Relaxed structures from a DFT study of Cr on Ga's site at the Ga core of the perfect 60° dislocation in GaAs (F-43m)

They can include metastable forms and reference structures, such as a clean host or a free molecule. Learned potentials proposed many of the starting structures, and made any amorphous part.

The defect in the dipole's cell (As288CrGa287, charge -1, net moment 4 μB), relaxed in r2SCAN:
576
Lattice="18.9511 -19.7375 -0.8986 22.6495 19.7375 0.508 0 0 16.0337" pbc="T T T"
As 24.962 -0.294 -0.163
Cr 27.259 0.621 -0.162
As 23.064 -3.657 0.023
Ga 18.344 -2.878 0.005
Ga 25.374 -2.76 0.038
Ga 23.201 -6.13 0.147
As 16.106 -3.754 0.09
As 20.643 -16.857 0.209
Ga 23.024 -16.022 0.207
As 23.189 -13.555 0.238
As 25.61 -10.27 0.235
Ga 20.935 -9.435 0.225
As 20.892 -6.97 0.167
As 27.964 -6.916 0.215
Ga 16.269 -6.195 0.226
As 30.342 -3.441 0.211
Ga 16.115 -16.034 0.266
As 16.275 -13.579 0.325
Ga 25.554 -12.761 0.255
Ga 18.579 -12.734 0.266
As 18.63 -10.276 0.268
Ga 27.957 -9.432 0.276
Ga 30.309 -5.986 0.279
Ga 14.062 -9.487 0.386
As 14.012 -7.063 0.391
Ga 11.648 -3.021 0.418
As 11.141 -0.646 0.388
As 11.778 -10.301 0.509
Ga 32.864 -2.745 0.497
Ga 9.475 -6.372 0.621
As 7.162 -7.052 0.724
As 9.473 -3.989 0.746
As 40.427 -0.433 0.662
As 33.494 -0.319 0.719
Ga 35.901 0.441 0.685
As 36.454 2.866 0.833
Ga 5.172 -2.856 0.876
Ga 1.197 0.444 1.047
Ga 32.087 3.936 0.987
Ga 34.425 7.027 0.956
As 5.71 -0.439 1.073
Ga 8.137 0.33 1.07
As 8.822 2.744 1.141
As 29.847 3.054 1.117
As 32.112 6.332 1.052
Ga 27.553 7.072 1.233
Ga 29.811 10.277 1.161
Ga 11.359 3.45 1.269
Ga 25.442 3.737 1.349
As 11.316 6.002 1.255
As 25.304 6.19 1.345
Ga 13.653 6.921 1.331
As 13.66 9.441 1.281
As 27.519 9.494 1.254
Ga 22.973 10.285 1.348
Ga 25.333 13.59 1.339
As 18.405 6.152 1.409
Ga 20.712 6.984 1.401
As 20.669 9.446 1.375
Ga 16.004 10.271 1.351
As 23.028 12.742 1.379
As 16.066 12.759 1.357
Ga 18.425 13.558 1.397
As 25.505 16.043 1.419
As 16.253 2.834 1.467
As 23.201 2.866 1.504
Ga 18.557 3.685 1.493
As 18.623 16.023 1.457
Ga 20.996 16.867 1.464
As 14.449 -0.544 1.551
Ga 16.68 0.385 1.675
Ga 23.624 0.42 1.731
As 21.363 -0.432 1.767
As 28.313 -0.502 1.854
As 19.531 -3.711 2.03
Ga 21.809 -2.87 1.99
As 26.632 -3.659 2.079
Ga 14.937 -2.931 2.076
Ga 30.245 0.848 2.079
Ga 19.532 -16.02 2.221
Ga 22.038 -12.729 2.242
As 22.094 -10.264 2.231
Ga 24.424 -9.447 2.228
As 17.425 -7.011 2.23
As 24.392 -6.972 2.166
Ga 19.704 -6.165 2.162
Ga 26.718 -6.13 2.194
Ga 29.009 -2.824 2.21
As 17.195 -16.881 2.256
As 19.708 -13.561 2.262
Ga 15.175 -12.73 2.343
As 29.12 -10.318 2.3
Ga 17.483 -9.457 2.276
As 31.48 -6.892 2.317
As 15.198 -10.295 2.374
Ga 12.871 -6.269 2.413
As 12.754 -3.855 2.401
Ga 10.634 -9.528 2.536
Ga 33.856 -6.122 2.457
As 34.018 -3.638 2.505
As 10.614 -7.128 2.597
Ga 36.45 -2.861 2.568
As 36.965 -0.429 2.68
Ga 39.346 0.423 2.673
Ga 6.075 -6.209 2.752
Ga 8.463 -3.096 2.792
Ga 32.563 0.728 2.768
As 6.16 -3.777 2.854
Ga 35.443 3.786 2.852
As 35.533 6.209 2.939
As 2.271 -0.412 3.045
As 33.149 3.086 2.965
As 9.05 -0.729 3.097
Ga 4.65 0.438 3.076
As 5.203 2.866 3.107
Ga 7.653 3.622 3.139
Ga 28.742 3.878 3.146
Ga 30.985 7.102 3.08
As 30.961 9.507 3.141
As 7.76 6.114 3.165
As 28.709 6.292 3.216
Ga 10.14 6.892 3.238
As 12.668 2.704 3.312
As 24.111 9.458 3.344
Ga 12.491 10.318 3.264
Ga 26.393 10.305 3.274
As 26.426 12.742 3.326
Ga 13.15 0.233 3.433
As 26.585 2.875 3.374
Ga 14.99 3.634 3.428
As 14.879 6.12 3.359
As 21.879 6.163 3.412
Ga 17.207 6.965 3.4
Ga 24.16 7.007 3.353
As 17.18 9.443 3.364
Ga 19.509 10.265 3.38
As 19.573 12.731 3.398
Ga 21.901 13.568 3.393
Ga 24.434 16.892 3.438
As 19.765 2.86 3.525
Ga 22.04 3.706 3.488
As 22.098 16.026 3.458
As 17.901 -0.445 3.73
Ga 20.161 0.413 3.726
Ga 27.065 0.452 3.726
As 24.824 -0.438 3.794
As 23.024 -3.706 4.028
Ga 18.344 -2.879 4.012
Ga 25.336 -2.871 4.029
As 16.107 -3.754 4.098
As 20.642 -16.856 4.217
Ga 23.023 -16.022 4.215
As 23.188 -13.555 4.245
As 25.608 -10.272 4.243
Ga 20.927 -9.449 4.233
As 20.877 -6.99 4.175
As 27.963 -6.923 4.225
Ga 16.27 -6.194 4.234
Ga 23.185 -6.167 4.155
Ga 16.111 -16.036 4.272
As 16.271 -13.581 4.333
Ga 25.553 -12.763 4.263
Ga 18.575 -12.74 4.274
As 18.623 -10.284 4.276
Ga 27.955 -9.438 4.286
Ga 30.315 -6.019 4.308
As 30.37 -3.484 4.254
Ga 14.067 -9.482 4.394
As 14.014 -7.06 4.399
Ga 11.648 -3.022 4.426
As 11.141 -0.647 4.395
As 11.783 -10.292 4.518
Ga 32.889 -2.749 4.512
Ga 9.475 -6.373 4.629
As 7.162 -7.054 4.731
As 40.425 -0.432 4.668
As 33.496 -0.319 4.735
Ga 35.904 0.441 4.697
As 9.473 -3.99 4.754
As 36.448 2.867 4.838
Ga 5.172 -2.856 4.884
Ga 32.124 3.962 5.009
Ga 34.437 7.038 4.966
As 5.71 -0.439 5.082
Ga 8.136 0.33 5.078
Ga 1.196 0.445 5.054
As 8.822 2.743 5.149
As 29.889 3.102 5.143
As 32.124 6.352 5.063
Ga 27.559 7.063 5.238
Ga 29.812 10.274 5.168
Ga 11.358 3.45 5.277
As 11.315 6.001 5.263
As 25.312 6.173 5.346
Ga 13.652 6.921 5.339
As 13.658 9.441 5.289
As 27.521 9.487 5.26
Ga 25.332 13.59 5.346
Ga 25.452 3.719 5.382
As 18.404 6.152 5.418
Ga 20.711 6.983 5.41
As 20.669 9.445 5.383
Ga 16.003 10.27 5.359
Ga 22.973 10.283 5.355
As 23.028 12.741 5.386
As 16.067 12.758 5.365
Ga 18.425 13.559 5.405
As 25.505 16.043 5.427
As 16.253 2.833 5.476
As 23.21 2.855 5.507
Ga 18.556 3.685 5.503
As 18.623 16.024 5.465
Ga 20.996 16.869 5.471
As 14.448 -0.545 5.56
Ga 16.678 0.385 5.686
As 21.368 -0.44 5.772
As 28.277 -0.369 5.814
Ga 23.63 0.414 5.754
As 19.526 -3.715 6.04
Ga 21.804 -2.881 6.002
As 26.612 -3.658 6.088
Ga 14.938 -2.93 6.084
Ga 30.262 0.904 6.09
Ga 19.531 -16.02 6.229
As 22.093 -10.266 6.24
Ga 24.425 -9.449 6.238
As 17.423 -7.013 6.239
As 24.393 -6.975 6.176
Ga 19.702 -6.169 6.172
Ga 26.723 -6.135 6.205
Ga 28.96 -2.774 6.159
As 17.194 -16.88 6.263
As 19.707 -13.562 6.271
Ga 22.038 -12.731 6.251
As 29.12 -10.321 6.31
Ga 17.483 -9.459 6.286
As 31.486 -6.906 6.337
Ga 15.177 -12.73 6.353
As 15.198 -10.295 6.383
Ga 12.872 -6.267 6.421
As 12.754 -3.854 6.409
Ga 10.637 -9.525 6.545
Ga 33.86 -6.127 6.468
As 34.026 -3.642 6.522
As 10.615 -7.126 6.606
Ga 36.457 -2.863 6.579
As 36.97 -0.43 6.69
Ga 39.35 0.423 6.682
Ga 6.075 -6.209 6.76
Ga 8.464 -3.096 6.801
Ga 32.57 0.727 6.787
As 6.161 -3.777 6.862
Ga 35.455 3.787 6.866
As 35.536 6.21 6.949
As 33.166 3.085 6.983
As 9.05 -0.728 7.105
As 2.271 -0.411 7.052
Ga 4.649 0.439 7.083
As 5.203 2.866 7.116
Ga 7.652 3.621 7.148
Ga 30.99 7.11 7.092
Ga 28.755 3.895 7.17
As 7.759 6.113 7.173
As 28.713 6.305 7.229
Ga 10.139 6.889 7.247
As 30.963 9.513 7.151
As 12.667 2.703 7.321
As 24.112 9.452 7.348
Ga 12.493 10.308 7.279
Ga 26.393 10.303 7.28
As 26.426 12.741 7.332
Ga 13.151 0.233 7.444
As 26.591 2.905 7.411
Ga 14.988 3.633 7.436
As 14.878 6.119 7.367
As 21.882 6.158 7.416
Ga 17.206 6.965 7.407
Ga 24.164 6.999 7.355
As 17.18 9.442 7.371
Ga 19.508 10.266 7.386
As 19.573 12.732 7.405
Ga 21.901 13.571 7.397
Ga 24.434 16.893 7.446
As 19.768 2.857 7.531
Ga 22.045 3.699 7.497
As 22.099 16.028 7.464
As 17.904 -0.446 7.738
Ga 20.166 0.41 7.735
As 24.827 -0.431 7.812
Ga 27.052 0.491 7.754
As 23.023 -3.705 8.04
Ga 18.343 -2.88 8.023
Ga 25.332 -2.867 8.049
As 16.105 -3.754 8.107
As 20.642 -16.856 8.225
Ga 23.023 -16.022 8.224
Ga 20.928 -9.449 8.242
As 20.878 -6.989 8.185
As 27.962 -6.92 8.235
Ga 16.27 -6.194 8.243
Ga 23.186 -6.167 8.165
As 30.345 -3.441 8.229
Ga 16.117 -16.036 8.283
As 16.273 -13.581 8.343
As 23.188 -13.556 8.255
Ga 25.553 -12.763 8.272
Ga 18.577 -12.739 8.283
As 18.624 -10.283 8.285
As 25.608 -10.272 8.253
Ga 27.956 -9.437 8.295
Ga 30.307 -5.996 8.303
Ga 14.068 -9.482 8.403
As 14.014 -7.059 8.408
Ga 11.649 -3.021 8.435
As 11.141 -0.647 8.405
As 11.784 -10.291 8.527
Ga 32.882 -2.741 8.516
Ga 9.476 -6.371 8.638
As 7.163 -7.051 8.74
As 40.43 -0.433 8.676
As 33.505 -0.318 8.749
Ga 35.913 0.442 8.707
As 9.474 -3.989 8.762
Ga 5.172 -2.855 8.892
As 36.456 2.868 8.852
Ga 32.128 3.963 9.021
Ga 34.438 7.039 8.976
As 5.708 -0.438 9.09
Ga 8.134 0.33 9.086
Ga 1.199 0.445 9.062
As 32.126 6.354 9.074
As 8.821 2.743 9.158
As 29.895 3.102 9.16
Ga 29.813 10.278 9.178
Ga 11.358 3.449 9.287
As 11.315 6 9.273
Ga 13.654 6.917 9.349
Ga 27.558 7.073 9.251
As 13.662 9.435 9.301
As 27.521 9.495 9.269
Ga 25.449 3.736 9.415
As 18.404 6.151 9.423
As 25.309 6.187 9.358
Ga 20.71 6.983 9.414
As 20.668 9.446 9.388
Ga 16.005 10.268 9.368
Ga 22.971 10.29 9.354
As 23.027 12.746 9.39
As 16.07 12.755 9.375
Ga 18.428 13.557 9.413
Ga 25.333 13.591 9.353
As 25.505 16.043 9.434
As 16.252 2.832 9.482
As 23.21 2.86 9.52
Ga 18.554 3.684 9.508
As 18.628 16.022 9.474
Ga 20.999 16.867 9.481
As 14.453 -0.544 9.57
Ga 16.684 0.385 9.697
As 21.372 -0.437 9.783
As 28.269 -0.357 9.806
Ga 23.631 0.421 9.78
As 19.527 -3.713 10.049
Ga 21.805 -2.878 10.017
As 26.612 -3.651 10.101
Ga 14.939 -2.929 10.095
Ga 30.264 0.9 10.108
Ga 19.534 -16.02 10.239
As 22.094 -10.264 10.249
Ga 24.425 -9.446 10.247
As 17.424 -7.011 10.248
As 24.393 -6.971 10.187
Ga 19.703 -6.167 10.181
Ga 26.722 -6.129 10.216
Ga 28.959 -2.764 10.161
As 17.198 -16.88 10.274
As 19.708 -13.561 10.28
Ga 22.039 -12.729 10.26
As 29.119 -10.317 10.319
Ga 17.484 -9.457 10.295
As 31.483 -6.896 10.334
Ga 15.177 -12.729 10.362
As 15.199 -10.294 10.392
Ga 12.873 -6.266 10.431
As 12.755 -3.853 10.419
Ga 33.859 -6.124 10.473
As 34.024 -3.641 10.524
Ga 10.638 -9.523 10.554
As 10.616 -7.124 10.615
Ga 36.456 -2.863 10.584
As 36.979 -0.432 10.696
Ga 39.355 0.422 10.69
Ga 6.076 -6.206 10.769
Ga 8.464 -3.095 10.809
Ga 32.573 0.726 10.8
As 6.161 -3.774 10.871
Ga 35.455 3.787 10.878
As 33.165 3.086 10.996
As 35.536 6.21 10.959
As 9.051 -0.728 11.112
As 2.271 -0.412 11.062
Ga 4.649 0.439 11.093
As 5.203 2.866 11.125
Ga 30.99 7.113 11.102
Ga 7.652 3.622 11.157
Ga 28.756 3.902 11.185
As 7.759 6.114 11.183
As 28.712 6.312 11.238
As 30.964 9.516 11.16
As 12.669 2.704 11.329
Ga 10.139 6.891 11.256
As 24.106 9.476 11.35
Ga 12.492 10.315 11.281
Ga 26.393 10.309 11.289
As 26.427 12.745 11.341
As 26.59 2.915 11.426
Ga 14.991 3.632 11.445
As 14.88 6.118 11.376
As 21.877 6.164 11.421
Ga 17.208 6.964 11.416
Ga 24.148 7.032 11.352
As 17.182 9.442 11.381
Ga 19.511 10.265 11.395
As 19.575 12.731 11.414
Ga 21.903 13.568 11.408
Ga 13.15 0.233 11.45
As 19.76 2.858 11.537
Ga 22.032 3.705 11.504
As 22.1 16.026 11.475
Ga 24.435 16.892 11.455
As 17.914 -0.442 11.75
As 24.833 -0.416 11.833
Ga 20.18 0.413 11.754
Ga 27.066 0.493 11.775
Ga 18.347 -2.876 12.034
As 16.109 -3.752 12.117
As 23.028 -3.697 12.052
Ga 25.336 -2.851 12.066
As 20.643 -16.856 12.235
Ga 23.024 -16.022 12.233
As 20.88 -6.985 12.194
As 27.963 -6.913 12.246
Ga 23.187 -6.159 12.175
As 30.354 -3.45 12.228
Ga 16.116 -16.035 12.292
As 23.189 -13.554 12.264
Ga 25.554 -12.76 12.281
Ga 18.577 -12.737 12.292
As 18.625 -10.281 12.294
As 25.609 -10.269 12.263
Ga 20.929 -9.445 12.251
Ga 27.955 -9.431 12.304
Ga 16.272 -6.192 12.252
Ga 30.31 -5.993 12.305
As 16.274 -13.58 12.352
Ga 14.068 -9.48 12.412
As 14.016 -7.058 12.417
Ga 11.648 -3.02 12.444
As 11.141 -0.645 12.413
As 11.784 -10.29 12.536
Ga 32.883 -2.74 12.519
Ga 9.476 -6.37 12.646
As 7.163 -7.048 12.749
As 40.428 -0.433 12.687
Ga 35.917 0.439 12.711
As 9.474 -3.988 12.771
As 33.519 -0.322 12.754
Ga 5.172 -2.855 12.901
As 36.457 2.866 12.86
Ga 32.121 3.966 13.032
Ga 34.438 7.041 12.985
As 5.71 -0.438 13.099
Ga 8.137 0.33 13.094
Ga 1.198 0.445 13.072
As 32.125 6.356 13.083
As 8.822 2.744 13.166
As 29.889 3.112 13.171
Ga 29.813 10.281 13.186
Ga 11.359 3.45 13.294
As 11.316 6.001 13.28
As 25.293 6.239 13.348
Ga 27.559 7.079 13.261
As 13.66 9.441 13.306
As 27.522 9.501 13.278
Ga 25.411 3.812 13.385
As 18.405 6.152 13.434
Ga 13.654 6.921 13.356
Ga 20.712 6.984 13.425
As 20.669 9.447 13.399
Ga 16.005 10.27 13.376
Ga 22.972 10.287 13.371
As 23.028 12.743 13.403
As 16.068 12.758 13.382
Ga 18.426 13.558 13.422
Ga 25.333 13.591 13.363
As 25.505 16.044 13.444
As 16.253 2.833 13.492
As 23.2 2.871 13.515
Ga 18.557 3.685 13.52
As 18.624 16.023 13.483
Ga 20.997 16.867 13.49
As 14.45 -0.544 13.576
Ga 16.681 0.384 13.702
As 21.404 -0.418 13.8
As 28.302 -0.357 13.79
Ga 23.68 0.439 13.834
Ga 21.815 -2.859 14.029
Ga 30.269 0.868 14.017
As 19.537 -3.704 14.059
As 26.623 -3.631 14.113
Ga 14.937 -2.93 14.102
Ga 28.97 -2.734 14.145
Ga 19.533 -16.019 14.247
As 24.398 -6.963 14.195
Ga 19.707 -6.159 14.191
Ga 26.723 -6.11 14.226
As 17.197 -16.88 14.283
As 19.709 -13.56 14.288
Ga 22.039 -12.727 14.269
As 22.096 -10.26 14.258
As 29.12 -10.317 14.325
Ga 17.485 -9.454 14.303
Ga 24.427 -9.44 14.257
As 17.428 -7.008 14.256
As 31.482 -6.893 14.341
Ga 15.176 -12.729 14.37
As 15.2 -10.294 14.401
Ga 12.871 -6.267 14.439
As 12.754 -3.854 14.427
Ga 33.856 -6.121 14.481
As 34.017 -3.637 14.534
Ga 10.634 -9.526 14.563
As 10.614 -7.127 14.623
Ga 36.45 -2.862 14.594
As 36.973 -0.431 14.708
Ga 39.351 0.422 14.701
Ga 6.075 -6.207 14.778
Ga 8.464 -3.095 14.818
Ga 32.547 0.719 14.787
As 6.161 -3.775 14.88
Ga 35.449 3.785 14.884
As 33.163 3.074 14.997
As 35.535 6.208 14.966
As 9.051 -0.728 15.122
As 2.271 -0.412 15.071
Ga 4.65 0.438 15.101
As 5.204 2.866 15.133
Ga 30.98 7.106 15.108
Ga 7.653 3.622 15.165
Ga 28.685 3.88 15.164
As 7.76 6.114 15.19
As 28.703 6.299 15.248
As 30.96 9.511 15.168
As 12.669 2.704 15.337
As 26.499 2.922 15.342
Ga 10.14 6.892 15.263
Ga 12.492 10.318 15.29
Ga 26.393 10.307 15.3
As 14.88 6.12 15.384
As 21.878 6.164 15.434
Ga 17.208 6.965 15.425
Ga 24.156 7.016 15.38
As 17.181 9.443 15.389
As 24.109 9.465 15.369
Ga 19.51 10.265 15.405
As 19.573 12.731 15.423
As 26.426 12.744 15.351
Ga 21.901 13.568 15.418
Ga 13.15 0.233 15.458
As 19.766 2.86 15.548
Ga 14.99 3.634 15.453
Ga 22.043 3.706 15.512
As 22.099 16.026 15.484
Ga 24.434 16.892 15.464
Ga 20.168 0.412 15.749
As 17.905 -0.444 15.753
